## silicon (100) surface in the 2×1 reconstruction with one chlorine atom at each end of every dimer, etch step (*Si)2(*SiCl)Si• + HF(g) → (*Si)2(*SiCl)SiF + H(g) (the dangling bond taking F from HF), 1.18 nm² cell
HSE06-D3(BJ)//r2SCAN+rVV10 results
remark: not checked against measurements
reaction energy (from the separated reactants to the separated products): 0.31 eV

## O vacancy with added H near the interface of amorphous Al2O3 on β-Ga2O3(-201), 1.1 Å into the β-Ga2O3 from interface 1
HSE06 results
remark: one site in one model; the passivant doesn't stay bonded at the defect; its depth differs with its charge; not checked against measurements
binding energy (positive if bound) relative to a free H atom (Fermi level at the VBM of β-Ga2O3): 5.46 eV
binding energy (positive if bound) relative to a free H atom (Fermi level at mid-gap of β-Ga2O3): 3.36 eV

## Cu self-diffusion along the Σ27 (115)[1-10] symmetric tilt grain boundary in fcc Cu
PBEsol results
remark: the same calculation in r2SCAN missed its lab check; may depend on the cell's width
migration barrier of the Cu self-interstitial (along [55-2]): 0.67 eV

## C2H5 adsorbed on Al/Co-terminated CoAl(110), 0.91 nm² cell
r2SCAN+rVV10//rev-vdW-DF2 results
remark: not checked against measurements; a forced packing, past saturation; the energy of spin polarization is rev-vdW-DF2's; the slab's lower magnetic state isn't used
mean formation energy per adsorbate (9.9 per nm², against CH4(g) and H2(g)): 2.18 eV
mean formation energy per adsorbate (11.0 per nm², against CH4(g) and H2(g)): 2.56 eV

## Si3Ge (P-4m2) with Sb on 4.17% of the Si sites (1.5×10²¹ cm⁻³), ordered alloy, periodic array of neutral dopants, site beside 2 Si and 2 Ge, at the undoped r2SCAN lattice, site symmetry mm2, no spin-orbit coupling
r2SCAN results
remark: the same calculation in HSE06 missed its lab check; another form is close in energy, and other methods may prefer it
optical effective mass (undoped host with as many electrons in rigid bands): 0.461 m_e
unscreened plasma energy (undoped host with as many electrons in rigid bands): 2.12 eV

## single gas-phase pair of neutral He and Ge atoms, lowest electronic state found, relative to the separate atoms
scalar-relativistic Hartree-Fock results
remark: not checked against measurements
interaction energy (2.2 Å apart): 0.201 eV
interaction energy (2.4 Å apart): 0.104 eV

## gaseous TaCl4(OH)⁺, doublet, cation of: tetrachloro(hydroxo)tantalum
ωB97X-D3(BJ) results
Hirshfeld charge on the Ta atom: 0.75 e
least positive Hirshfeld charge on one Cl atom: 0.02 e
most positive Hirshfeld charge on one Cl atom: 0.10 e
Hirshfeld charge on the hydroxo ligand: 0.02 e
Hirshfeld spin population on the Ta atom: 0.01
lowest Hirshfeld spin population on one Cl atom: 0.00

## HCN* → CH* + N* on Co(0001)
harmonic transition-state theory on r2SCAN+rVV10//rev-vdW-DF2 results
remark: the same calculation in rev-vdW-DF2 missed its lab check on barriers
log10 of the forward rate constant in s⁻¹ (200 °C): -4.9
log10 of the forward rate constant in s⁻¹ (300 °C): -1.8
log10 of the forward rate constant in s⁻¹ (400 °C): 0.4
log10 of the backward rate constant in s⁻¹ (300 °C, per site at unit coverages): 5.1
log10 of the reaction probability per collision from the gas (300 °C): -0.8

## 1,2,4-triazole adsorbed on Ru(0001), with a full layer of H in fcc hollows, coverage 0.99 per nm², intact
rev-vdW-DF2 results
shortest bond from adsorbate N to surface Ru: 2.38 Å

## a-InGaZnO4, O atom (bonded to 2 Ga and 1 Zn; 3.01 Å from the defect) at an O vacancy (charge 0; the missing O was bonded to 2 Ga and 1 Zn; nearest metals Ga at 1.6 Å, Ga at 1.6 Å, Zn at 2.0 Å, Zn at 3.8 Å and In at 3.8 Å)
r2SCAN results
remark: such values missed their lab check; a learned potential made the glass
quadrupole coupling C_Q of ¹⁷O: 4.08 MHz
field-gradient asymmetry η: 0.76

## amorphous In-Ga-Zn-O (In:Ga:Zn = 3:1:2), O atom (neighbours Zn at 1.97 Å (which has 4 O), In at 2.10 Å (6 O), In at 2.25 Å (6 O), In at 2.60 Å (6 O)), defect-free, quenched sample 3, 1 eV broadening, energy scale calibrated to ZnO's measured peak
LAK with a full core hole on r2SCAN geometries results
remark: not checked against measurements; a learned potential made the glass
peak cross-section of the O K-edge absorption (1st of 2 peaks): 0.99 Mb
peak cross-section of the O K-edge absorption (2nd of 2 peaks): 0.82 Mb

## dissociation of adsorbed SiF2CH3 into adsorbed CH3 and SiF2 on the Si-terminated Mo5Si3(110) surface
r2SCAN+rVV10//rev-vdW-DF2 results
remark: not checked against measurements
reaction energy (each species adsorbed separately): 0.02 eV